Computed values

[rev-vdW-DF2] reaction CNH* → NH* + C* on theta-CuAl2(101) with mixed Al/Cu termination: C-N distance in the transition state (breaking bond) = 2.12 Å, magnitude of the transition state's imaginary frequency (rigid slab) = 345 cm-1, net Bader charge on the adsorbate in the transition state = -3.11 e, zero-point correction to the forward barrier = -0.05 eV